Al(C2H5)2I adsorbed on Al/Sc-terminated Al3Sc(111) | RPBE//rev-vdW-DF2 (remark: the same calculation in rev-vdW-DF2 missed its lab check on binding energies; an adsorbate has partly split; some starts fell apart, so it may be short-lived) | harmonic ΔG_ads at 200 °C, 10 Pa: 0.71 eV | harmonic ΔG_ads at 300 °C, 10 Pa: 0.99 eV | harmonic ΔG_ads at 400 °C, 10 Pa: 1.27 eV